DFT results

- In₂ZrF₆ (P3̄m1): r2SCAN+rVV10 avg. Bader vol. (In) 30.0 Å^3, avg. Bader vol. (Zr) 9.9 Å^3, avg. Bader vol. (F) 17.1 Å^3
- Sc₄ZrCu (P4/mmm): r2SCAN meta-GGA avg. Bader vol. (Sc) 17.2 Å^3, avg. Bader vol. (Zr) 36.4 Å^3, avg. Bader vol. (Cu) 27.7 Å^3
- Na₃Au(S₂O₃)₂·2H₂O (P2₁/c): r2SCAN meta-GGA avg. Bader vol. (Na) 8.8 Å^3, avg. Bader vol. (Au) 32.0 Å^3, avg. Bader vol. (H) 2.3 Å^3, avg. Bader vol. (S) 16.6 Å^3, avg. Bader vol. (O) 17.9 Å^3
- MgCoIn₄ (Pmma): r2SCAN meta-GGA avg. Bader vol. (Mg) 9.0 Å^3, avg. Bader vol. (Co) 17.3 Å^3, avg. Bader vol. (In) 25.2 Å^3
- RhPd2Pt (P4/mmm): r2SCAN meta-GGA avg. Bader vol. (Rh) 14.5 Å^3, avg. Bader vol. (Pd) 14.2 Å^3, avg. Bader vol. (Pt) 16.4 Å^3
- CoNi₂Ir (Pmm2): r2SCAN meta-GGA avg. Bader vol. (Co) 10.5 Å^3, avg. Bader vol. (Ni) 10.4 Å^3, avg. Bader vol. (Ir) 15.8 Å^3
- Rb3K(O2)3 (C2/c): r2SCAN meta-GGA avg. Bader vol. (Rb) 25.3 Å^3, avg. Bader vol. (K) 20.2 Å^3, avg. Bader vol. (O) 16.3 Å^3
- Sr₂MgAs₂ (Ibam): r2SCAN+rVV10 avg. Bader vol. (Sr) 21.2 Å^3, avg. Bader vol. (Mg) 6.5 Å^3, avg. Bader vol. (As) 45.9 Å^3
- Ca₃MnN₄ (Pnma): r2SCAN meta-GGA avg. Bader vol. (Ca) 12.2 Å^3, avg. Bader vol. (Mn) 7.8 Å^3, avg. Bader vol. (N) 15.6 Å^3
- Li₅Cr₂V₅O₁₂ (P1): r2SCAN+U avg. Bader vol. (Li) 2.8 Å^3, avg. Bader vol. (Cr) 7.5 Å^3, avg. Bader vol. (V) 8.3 Å^3, avg. Bader vol. (O) 12.0 Å^3
- Ag₄Zn₃Al₂ (P1̄): r2SCAN meta-GGA avg. Bader vol. (Ag) 18.6 Å^3, avg. Bader vol. (Zn) 14.3 Å^3, avg. Bader vol. (Al) 11.9 Å^3
- EuLuCuS₃ (Cmcm): r2SCAN meta-GGA avg. Bader vol. (Eu) 19.7 Å^3, avg. Bader vol. (Lu) 13.4 Å^3, avg. Bader vol. (Cu) 12.6 Å^3, avg. Bader vol. (S) 25.8 Å^3
- Nb₃AlC (Cmcm): r2SCAN meta-GGA avg. Bader vol. (Nb) 15.9 Å^3, avg. Bader vol. (Al) 16.3 Å^3, avg. Bader vol. (C) 11.4 Å^3
- La2RhGe3 (Pmm2): r2SCAN meta-GGA avg. Bader vol. (La) 22.5 Å^3, avg. Bader vol. (Rh) 23.7 Å^3, avg. Bader vol. (Ge) 23.2 Å^3
- K₂NiCrSe₄ (Fddd): r2SCAN+rVV10 avg. Bader vol. (K) 21.3 Å^3, avg. Bader vol. (Ni) 13.7 Å^3, avg. Bader vol. (Cr) 11.4 Å^3, avg. Bader vol. (Se) 34.8 Å^3
- HfTaRu₂ (Fm3̄m): r2SCAN meta-GGA avg. Bader vol. (Hf) 12.3 Å^3, avg. Bader vol. (Ta) 14.3 Å^3, avg. Bader vol. (Ru) 19.2 Å^3
- ZrS₂IBr (P1̄): r2SCAN+rVV10 avg. Bader vol. (Zr) 12.8 Å^3, avg. Bader vol. (S) 26.1 Å^3, avg. Bader vol. (I) 43.2 Å^3, avg. Bader vol. (Br) 33.6 Å^3
- Mg₄Pt₅Cu (P4/mmm): r2SCAN meta-GGA avg. Bader vol. (Mg) 5.1 Å^3, avg. Bader vol. (Pt) 24.0 Å^3, avg. Bader vol. (Cu) 10.1 Å^3
- Na₂UTiN₄ (P2/m): r2SCAN meta-GGA avg. Bader vol. (Na) 8.4 Å^3, avg. Bader vol. (U) 15.0 Å^3, avg. Bader vol. (Ti) 8.1 Å^3, avg. Bader vol. (N) 15.8 Å^3
- La₂Ir₇ (P6₃/mmc): r2SCAN meta-GGA avg. Bader vol. (La) 19.0 Å^3, avg. Bader vol. (Ir) 18.1 Å^3
- Mo₂Be₃B₂ (C2/m): r2SCAN meta-GGA avg. Bader vol. (Mo) 16.5 Å^3, avg. Bader vol. (Be) 2.9 Å^3, avg. Bader vol. (B) 11.8 Å^3
- Ag5Al4 (I4/mmm): r2SCAN meta-GGA avg. Bader vol. (Ag) 19.5 Å^3, avg. Bader vol. (Al) 12.5 Å^3
- NaBaP (P6̄2m): r2SCAN+rVV10 avg. Bader vol. (Na) 10.4 Å^3, avg. Bader vol. (Ba) 29.8 Å^3, avg. Bader vol. (P) 43.9 Å^3
- Hf₂ZrRu (P4/mmm): r2SCAN meta-GGA avg. Bader vol. (Hf) 17.6 Å^3, avg. Bader vol. (Zr) 20.5 Å^3, avg. Bader vol. (Ru) 22.6 Å^3